Calculated properties

A neutral Li interstitial in Ba4PbSn3O12 in Im-3m (40-atom cell) was studied in PBEsol, where its density of states within about 0.4 eV of the Fermi level equals 0.053 states/eV per atom.
A W-for-Cr substitution (W_{Cr}) in Mo7Cr in R-3m, no. 166 (1 in 4) was studied in rMS-RPBEl, where its density of states within about 0.4 eV of the Fermi level equals 0.678 states/eV per atom.
GdO2 in C2/m, no. 12 was studied in r2SCAN, where its net moment equals 2.33 μB per atom.
CsK3Na4Se2Te2 in I4mm was studied in PBEsol+D3(BJ), where its mean electron mass equals 0.23 electron masses.